Calculated properties

We ran ωB97M-V//ωB97X-D3(BJ) on vapor-phase SiH2 insertion into a bond of ScCl3 producing Sc(SiH2Cl)Cl2 (remark: this method missed its lab check on transition metals' reaction enthalpies; the bond is only partly broken in the product) and found that its Δ_rH(298 K) is -159.2 kJ mol⁻¹, its reaction Gibbs free energy (T = 100 °C, p = 1 bar) is -103.6 kJ mol⁻¹, its reaction Gibbs free energy (T = 200 °C, p = 1 bar) is -88.3 kJ mol⁻¹, its reaction Gibbs free energy (T = 300 °C, p = 1 bar) is -73.2 kJ mol⁻¹ and its reaction Gibbs free energy (T = 400 °C, p = 1 bar) is -58.1 kJ mol⁻¹.

We ran r2SCAN+rVV10//rev-vdW-DF2 on the reaction of adsorbed Cp with adsorbed atomic O to form adsorbed cyclo[CCHCHCHCH] and adsorbed OH on Mo(110) (remark: the same calculation in rev-vdW-DF2 missed its lab check) and found that its reaction barrier referenced to the separately adsorbed reactants is 1.51 eV.

We ran RPBE on r2SCAN geometries on one impact of a neutral 25 eV He atom on bare W(100) surface (incident along the normal, on a line that passes 0.70 Å from W at the top and 1.57 Å from W 1.5 Å below the top, slab at 0 K, at the moment of the greatest force on the projectile) (remark: not checked against measurements; one trajectory, not a mean) and found that its potential energy relative to the slab at rest and the projectile at infinity is 15.45 eV.

When an In atom (neighbours O at 2.05, 2.07, 2.13, 2.15 and 2.20 Å; nearest metal Zn at 3.03 Å; 4.75 Å from the defect) at an O vacancy (charge +1; the missing O was bonded to 2 In and 2 Zn; nearest metals In at 2.1 Å, Zn at 2.4 Å, In at 2.4 Å, Zn at 2.8 Å and Zn at 3.8 Å) in amorphous InGaZnO4 is calculated with HSE06 on r2SCAN geometries (remark: a learned potential made the glass; it may ionize in a larger cell; this form is never the stable one in HSE06), the s-orbital spin population in the atom's PAW sphere is 0.007 electrons, the p-orbital spin population in the atom's PAW sphere is 0.001 electrons and the d-orbital spin population in the atom's PAW sphere is 0.000 electrons.

We ran optB88-vdW//rev-vdW-DF2 on adsorbed CH3Cl on Si-terminated Mo5Si3(110) (remark: the same calculation in rev-vdW-DF2 missed its lab check) and found that its E_ad (negative = bound) is -0.45 eV and its formation energy relative to CH4(g), HCl(g) and H2(g) is 0.37 eV.

When the gas-phase dissociation ZnMeEt → ZnEt + CH3 is calculated with CCSD(T)//ωB97X-D3(BJ) (remark: not checked against measurements), the ΔE_diss(0 K) is 3.16 eV.

When splitting of Al(CH3)Cl2* into co-products AlCl2* and CH3* on the (111) face of rhodium is calculated with r2SCAN+rVV10//rev-vdW-DF2 (remark: the same calculation in rev-vdW-DF2 missed its lab check; the slab's lower magnetic state isn't used), the barrier height from the adsorbed reactant to the transition state is 0.02 eV and the transition-state energy relative to the gas-phase reactant is -2.42 eV.

When the reaction NiCl2(AsH3)(g) → NiCl(AsH3)(g) + Cl(g) is calculated with r2SCAN-D4//ωB97X-D3(BJ) (remark: not checked against measurements), the ΔE_diss(0 K) is 3.31 eV.

When a Zn atom (bonded to 4 O; to 5 O without the defect; 2.37 Å from the defect) at an O vacancy (charge 0; the missing O was bonded to 1 In, 1 Ga and 1 Zn; nearest metals Ga at 1.4 Å, In at 1.8 Å, Zn at 2.4 Å, Zn at 3.2 Å and Zn at 3.3 Å) in amorphous In-Ga-Zn oxide (In:Ga:Zn = 1:1:2) is calculated with r2SCAN meta-GGA (remark: such values missed their lab check; a learned potential made the glass), the ⁶⁷Zn C_Q is 30.7 MHz and the EFG tensor asymmetry is 0.50.

We ran LC-ωPBE-D3(BJ)/SMD//B3LYP-D4 on Al–O bond cleavage in Al(OH)F(H2O)-OAl(OH)2(H2O) (a cluster model of Al2O3) by HF in aqueous solution (3 additional explicit H₂O, etchant at 1 mol L⁻¹, path starting with binding of the new group at the metal center) (remark: this method missed its lab check; the change with temperature is unreliable; the metal has fewer neighbors than in many solids, so may react far more easily than its film; the metal may hold too few waters; ωB97M-V's barriers on metals are below measured ones; forms with a further bridge, which can be much lower, were left out) and found that its log10 k (Eyring, per bond, k in s⁻¹, 80 °C, 1 M etchant) is 4.2.

When a single Pd adatom on clean GaN(10-10) is calculated with transition-state theory on r2SCAN+rVV10 (remark: this method missed its lab check on barriers), the hopping rate per path in the second easiest direction at 25 °C is 4.1 s⁻¹, the hopping rate per path in the second easiest direction at 100 °C is 930 s⁻¹, the hopping rate per path in the second easiest direction at 250 °C is 440000 s⁻¹ and the hopping rate per path in the second easiest direction at 400 °C is 1.4e+07 s⁻¹.

We ran r2SCAN-D4/SMD//B3LYP-D4 on aqueous Ti-O scission with HF2⁻ as the etching species (Ti(OH)3-OTi(OH)3 cluster for TiO2) (3 additional explicit H₂O, etchant at 1 mol L⁻¹, path starting with binding of the new group at the metal center) (remark: this method missed its lab check; the change with temperature is unreliable; the metal has fewer neighbors than in many solids, so may react far more easily than its film; the metal may hold too few waters; ωB97M-V's barriers on metals are below measured ones; forms with a further bridge, which can be much lower, were left out) and found that its log10 k (Eyring, per bond, k in s⁻¹, 80 °C, 1 M etchant) is 6.8.

We ran detailed balance with unit sticking on optB88-vdW//rev-vdW-DF2 on Ir(EtCp)(cod) adsorbed on Si-terminated IrSi(011) (axes b < a < c) (cod: 1,5-cyclooctadiene) (remark: the same calculation in rev-vdW-DF2 missed its lab check on binding energies) and found that its log10(k_d/s⁻¹) for desorption at 200 °C is 3.4, its log10(k_d/s⁻¹) for desorption at 300 °C is 6.0 and its log10(k_d/s⁻¹) for desorption at 400 °C is 7.8.

When the gas-phase EI fragmentation IrI(CO)3 + e⁻ → [Ir(CO)3]⁺ + I + 2e⁻ is calculated with r2SCAN-D4//ωB97X-D3(BJ) (remark: not checked against measurements), the thermochemical threshold at 0 K is 10.87 eV.

When the gas-phase reaction AlBr3 + H2S → AlBr2(SH) + HBr is calculated with r2SCAN-D4//ωB97M-V (remark: not checked against measurements; the saddle lies below the separated products; the barrier from the reactants' complex may be much higher), the single-step enthalpy of the transition state relative to separated reactants at 298 K is -1.1 kJ mol⁻¹.

When the gas-phase reaction TaEt5 + H2S → TaEt4(SH) + C2H6 is calculated with transition-state theory on CCSD(T)//PBE0-D3(BJ) (remark: not checked against measurements; the barrier from the reactants' complex may be much higher), the base-10 logarithm of the per-molecule reaction rate in s⁻¹ at 200 °C and p(co-reactant) = 100 Pa is -1.5, the base-10 logarithm of the per-molecule reaction rate in s⁻¹ at 300 °C and p(co-reactant) = 100 Pa is -1.0 and the base-10 logarithm of the per-molecule reaction rate in s⁻¹ at 400 °C and p(co-reactant) = 100 Pa is -0.6.